Simulation summary

Formula & Symmetry & Case & Method & Density of states within about 0.4 eV of the Fermi energy [states/eV per atom] \\
\hline
Pd5Sr2P2 & P4/mmm & neutral B at an interstitial site (B(i)), 36 atoms per supercell & SG4 & 0.336 \\